DFT results

Q: What does HSE06 give for interstitial oxygen diffusion in zinc blende GaSb (F4̄3m) (path: the lowest for long-range travel, charge 0) (remark: not checked against measurements)?
A: The lowest principal value of the migration dipole tensor, P_saddle − ⟨P_ground⟩ with the ground state averaged over its orientations (positive when it dilates the lattice) is -2.2 eV, the intermediate principal value of the saddle-point elastic dipole tensor relative to the orientation-averaged ground state (positive = expansive) is 0.4 eV and the largest principal value of the saddle-point elastic dipole tensor relative to the orientationally averaged ground-state dipole tensor (positive for lattice expansion) is 1.7 eV.

Task: estimate the HSE06 result for interstitial nitrogen diffusion in alpha-Al₂O₃ (path: the lowest for long-range travel, charge -3) (remark: not checked against measurements).
Answer: lowest principal value of the migration dipole tensor, P_saddle − ⟨P_ground⟩ with the ground state averaged over its orientations (positive when it dilates the lattice) -5.8 eV, intermediate principal value of the saddle-point elastic dipole tensor relative to the orientation-averaged ground state (positive = expansive) 2.6 eV and largest principal value of the saddle-point elastic dipole tensor relative to the orientationally averaged ground-state dipole tensor (positive for lattice expansion) 11.5 eV

Q: What does PBEsol give for vacancy-mediated nitrogen diffusion on the oxygen sublattice in bixbyite In₂O₃ (path: the lowest for long-range travel, charge +1) (remark: a rival form or path lies close; not checked against measurements)?
A: The lowest principal value of the migration dipole tensor, P_saddle − ⟨P_ground⟩ with the ground state averaged over its orientations (positive when it dilates the lattice) is 0.9 eV, the intermediate principal value of the saddle-point elastic dipole tensor relative to the orientation-averaged ground state (positive = expansive) is 3.5 eV and the largest principal value of the saddle-point elastic dipole tensor relative to the orientationally averaged ground-state dipole tensor (positive for lattice expansion) is 7.3 eV.

Task: estimate the HSE06 result for interstitial fluorine diffusion in Si-I (path: the lowest for long-range travel, charge -1) (remark: the same calculation in r2SCAN missed its lab check).
Answer: lowest principal value of the migration dipole tensor, P_saddle − ⟨P_ground⟩ with the ground state averaged over its orientations (positive when it dilates the lattice) -6.6 eV, intermediate principal value of the saddle-point elastic dipole tensor relative to the orientation-averaged ground state (positive = expansive) 3.9 eV and largest principal value of the saddle-point elastic dipole tensor relative to the orientationally averaged ground-state dipole tensor (positive for lattice expansion) 3.9 eV

Task: estimate the PBEsol result for interstitial beryllium diffusion in baddeleyite-type HfO₂ (path: the lowest for long-range travel along one line, charge +2) (remark: a rival form or path lies close; not checked against measurements).
Answer: lowest principal value of the migration dipole tensor, P_saddle − ⟨P_ground⟩ with the ground state averaged over its orientations (positive when it dilates the lattice) -5.1 eV, intermediate principal value of the saddle-point elastic dipole tensor relative to the orientation-averaged ground state (positive = expansive) 2.9 eV and largest principal value of the saddle-point elastic dipole tensor relative to the orientationally averaged ground-state dipole tensor (positive for lattice expansion) 8.9 eV

Task: estimate the HSE06 result for interstitial fluorine diffusion in 4H-SiC (path: the lowest for long-range travel within one plane, charge -1) (remark: a rival form or path lies close; not checked against measurements).
Answer: lowest principal value of the migration dipole tensor, P_saddle − ⟨P_ground⟩ with the ground state averaged over its orientations (positive when it dilates the lattice) -2.7 eV, intermediate principal value of the saddle-point elastic dipole tensor relative to the orientation-averaged ground state (positive = expansive) -1.3 eV and largest principal value of the saddle-point elastic dipole tensor relative to the orientationally averaged ground-state dipole tensor (positive for lattice expansion) 25.4 eV

Q: What does PBEsol give for vacancy-mediated carbon diffusion on the oxygen sublattice in B1 MgO (path: the lowest for long-range travel, charge 0) (remark: a change of spin could lower the barrier; the supercell may bias an open shell's anisotropy; not checked against measurements)?
A: The lowest principal value of the migration dipole tensor, P_saddle − ⟨P_ground⟩ with the ground state averaged over its orientations (positive when it dilates the lattice) is 4.4 eV, the intermediate principal value of the saddle-point elastic dipole tensor relative to the orientation-averaged ground state (positive = expansive) is 5.2 eV and the largest principal value of the saddle-point elastic dipole tensor relative to the orientationally averaged ground-state dipole tensor (positive for lattice expansion) is 17.5 eV.

Task: estimate the PBEsol result for interstitial titanium diffusion in monoclinic ZrO₂ (path: the lowest for long-range travel along one line, charge +4) (remark: a rival form or path lies close; not checked against measurements).
Answer: lowest principal value of the migration dipole tensor, P_saddle − ⟨P_ground⟩ with the ground state averaged over its orientations (positive when it dilates the lattice) -7.4 eV, intermediate principal value of the saddle-point elastic dipole tensor relative to the orientation-averaged ground state (positive = expansive) 11.1 eV and largest principal value of the saddle-point elastic dipole tensor relative to the orientationally averaged ground-state dipole tensor (positive for lattice expansion) 22.0 eV

Q: What does r²SCAN give for Pd migration by the vacancy mechanism in rock-salt TiN (Fm-3m) (path: the lowest for long-range travel, on Ti's site, paired with a vacancy of Ti) (remark: a rival form or path lies close; not checked against measurements)?
A: The lowest principal value of the migration dipole tensor, P_saddle − ⟨P_ground⟩ with the ground state averaged over its orientations (positive when it dilates the lattice) is -0.8 eV, the intermediate principal value of the saddle-point elastic dipole tensor relative to the orientation-averaged ground state (positive = expansive) is 8.6 eV and the largest principal value of the saddle-point elastic dipole tensor relative to the orientationally averaged ground-state dipole tensor (positive for lattice expansion) is 18.6 eV.

Task: estimate the PBEsol result for interstitial silicon diffusion in cubic GaAs (path: the lowest for long-range travel, charge +2) (remark: the same calculation in r2SCAN missed its lab check).
Answer: lowest principal value of the migration dipole tensor, P_saddle − ⟨P_ground⟩ with the ground state averaged over its orientations (positive when it dilates the lattice) -6.6 eV, intermediate principal value of the saddle-point elastic dipole tensor relative to the orientation-averaged ground state (positive = expansive) -1.1 eV and largest principal value of the saddle-point elastic dipole tensor relative to the orientationally averaged ground-state dipole tensor (positive for lattice expansion) 13.1 eV

Q: What does PBEsol give for interstitial carbon diffusion in wurtzite AlN (path: the lowest for long-range travel within one plane, charge +2) (remark: a rival form or path lies close; not checked against measurements)?
A: The lowest principal value of the migration dipole tensor, P_saddle − ⟨P_ground⟩ with the ground state averaged over its orientations (positive when it dilates the lattice) is -13.0 eV, the intermediate principal value of the saddle-point elastic dipole tensor relative to the orientation-averaged ground state (positive = expansive) is -2.4 eV and the largest principal value of the saddle-point elastic dipole tensor relative to the orientationally averaged ground-state dipole tensor (positive for lattice expansion) is -0.6 eV.

Q: What does r²SCAN give for vacancy-mediated silicon diffusion on the gallium sublattice in wurtzite GaN (path: the lowest for long-range travel within one plane, charge -2) (remark: a rival form or path lies close; not checked against measurements)?
A: The lowest principal value of the migration dipole tensor, P_saddle − ⟨P_ground⟩ with the ground state averaged over its orientations (positive when it dilates the lattice) is -12.2 eV, the intermediate principal value of the saddle-point elastic dipole tensor relative to the orientation-averaged ground state (positive = expansive) is -9.0 eV and the largest principal value of the saddle-point elastic dipole tensor relative to the orientationally averaged ground-state dipole tensor (positive for lattice expansion) is 5.1 eV.

Task: estimate the PBEsol result for vacancy-mediated antimony diffusion on the arsenic sublattice in CuAu-type InGaAs₂ (an ordered alloy, path: the lowest for long-range travel, charge +1) (remark: a rival form or path lies close; not checked against measurements).
Answer: lowest principal value of the migration dipole tensor, P_saddle − ⟨P_ground⟩ with the ground state averaged over its orientations (positive when it dilates the lattice) -7.3 eV, intermediate principal value of the saddle-point elastic dipole tensor relative to the orientation-averaged ground state (positive = expansive) 1.1 eV and largest principal value of the saddle-point elastic dipole tensor relative to the orientationally averaged ground-state dipole tensor (positive for lattice expansion) 4.0 eV

Task: estimate the RPBE result for vacancy-mediated manganese diffusion on the titanium sublattice in C54 TiSi₂ (Fddd) (path: the lowest for long-range travel along one line) (remark: a rival form or path lies close; not checked against measurements).
Answer: lowest principal value of the migration dipole tensor, P_saddle − ⟨P_ground⟩ with the ground state averaged over its orientations (positive when it dilates the lattice) -0.8 eV, intermediate principal value of the saddle-point elastic dipole tensor relative to the orientation-averaged ground state (positive = expansive) 9.8 eV and largest principal value of the saddle-point elastic dipole tensor relative to the orientationally averaged ground-state dipole tensor (positive for lattice expansion) 16.4 eV

Q: What does RPBE give for Mn migration by the vacancy mechanism in Al (Fm-3m) (path: the lowest for long-range travel, on Al's site, paired with a vacancy of Al) (remark: a rival form or path lies close; the same calculation in PBEsol missed its lab check)?
A: The lowest principal value of the migration dipole tensor, P_saddle − ⟨P_ground⟩ with the ground state averaged over its orientations (positive when it dilates the lattice) is 0.2 eV, the intermediate principal value of the saddle-point elastic dipole tensor relative to the orientation-averaged ground state (positive = expansive) is 3.2 eV and the largest principal value of the saddle-point elastic dipole tensor relative to the orientationally averaged ground-state dipole tensor (positive for lattice expansion) is 7.0 eV.

Task: estimate the r²SCAN result for vacancy-mediated rhenium diffusion on the iridium sublattice in face-centered cubic Ir (path: the lowest for long-range travel) (remark: a rival form or path lies close; the same calculation in PBEsol missed its lab check).
Answer: lowest principal value of the migration dipole tensor, P_saddle − ⟨P_ground⟩ with the ground state averaged over its orientations (positive when it dilates the lattice) 0.2 eV, intermediate principal value of the saddle-point elastic dipole tensor relative to the orientation-averaged ground state (positive = expansive) 6.2 eV and largest principal value of the saddle-point elastic dipole tensor relative to the orientationally averaged ground-state dipole tensor (positive for lattice expansion) 21.1 eV